At the r²SCAN+SOC level, TlGaSe2 (space group I4/mcm) (remark: The undoped crystal's own electrons and holes change the coefficient by 10 μV/K or more up to 10¹⁸ per cm³ at 600 K and up to 10¹⁹ at 900 K, and the second set's often at heavier doping and lower temperature too. Those values hang on the gap, and on giving electrons and holes the same relaxation time. r2SCAN usually makes a gap too narrow. HSE06 gives these bands a gap of 0.73 eV) shows a σ$_{aa}$/τ at zero doping and T = 300 K of 3.6e-05 ×10¹⁸ per Ω m s, a σ$_{aa}$/τ at zero doping and T = 600 K of 0.020 ×10¹⁸ per Ω m s, a σ$_{aa}$/τ at zero doping and T = 900 K of 0.21 ×10¹⁸ per Ω m s, a σ$_{cc}$/τ at zero doping and T = 300 K of 3.1e-05 ×10¹⁸ per Ω m s, a σ$_{cc}$/τ at zero doping and T = 600 K of 0.020 ×10¹⁸ per Ω m s and a σ$_{cc}$/τ at zero doping and T = 900 K of 0.24 ×10¹⁸ per Ω m s.
At the r²SCAN+rVV10 and r²SCAN level, CdSiSb2 (space group I-42d) shows a stiffness matrix element C$_{11}$ of 79.2 GPa, a stiffness matrix element C$_{12}$ of 40.6 GPa, a stiffness matrix element C$_{13}$ of 43.3 GPa, a stiffness matrix element C$_{33}$ of 71.0 GPa, a stiffness matrix element C$_{44}$ of 35.1 GPa and a stiffness matrix element C$_{66}$ of 32.8 GPa.